Simulation summary

PrIrGe2 [Immm]
functional: r²SCAN
cell volume per atom: 20.1 Å³ per atom

Sc$_{2}$Au$_{2}$Ga [P4/mbm]
functional: r²SCAN
Sc–Au nearest-neighbor distance: 2.73 Å
Au–Ga nearest-neighbor distance: 2.91 Å

Cu$_{2}$Ag$_{8}$In [C2/m]
functional: r²SCAN
Fermi-level DOS projected onto Cu 3d orbitals (per eV per Cu atom): 0.084
Fermi-level DOS projected onto Ag 4d orbitals (per eV per Ag atom): 0.043
Fermi-level DOS projected onto In 5s orbitals (per eV per In atom): 0.13
Fermi-level DOS projected onto In 5p orbitals (per eV per In atom): 0.52

LaGe$_{3}$ [P6$_{3}$/mmc]
functional: r²SCAN
mean net atomic charge of La from Bader analysis: 1.49 e
mean net atomic charge of Ge from Bader analysis: -0.50 e